Ga₂AlNP₂ (Imm2, orthorhombic), at 5 GPa by DFT-PBE → frequency of the lowest Γ-point optical mode (negative values denote imaginary frequencies) 86.68 1/cm
GaSe, sheet by CHGNet 0.3.0 (machine-learned potential) → frequency of the lowest Γ-point optical mode (negative values denote imaginary frequencies) -90.42 1/cm